DFT results

Calculations on Fe on the Ta site in trigonal barium metatantalate in P-31m with r2SCAN with HSE06 band edges yield a trap level Et − Ev (2−/3−) of 5.28 eV and a trap depth Ec − Et (2−/3−) of 0.65 eV.
Calculations on a randomly substituted solid solution of (Sc0.25In0.75)2Ge2O7 in C2/m with HSE06 hybrid DFT yield a theoretical E_gap with SO coupling of 4.28 eV and a theoretical bowing constant of the band gap of 1.14 eV.
With r2SCAN meta-GGA, we obtain for the (011) facet of monoclinic K4P2S6·4H2O in P21/c (top layer H, then O, from the bulk band edges) an EA of 1.15 eV.
Calculations on the (010) surface of Mn2CoIn in Imm2 (ending in Mn2CoIn over Mn2CoIn) with r2SCAN meta-GGA yield a sphere-integrated magnetisation of the outermost manganese atoms of 4.01 Bohr magnetons and a sphere-integrated magnetisation of the outermost cobalt atoms of 1.56 Bohr magnetons.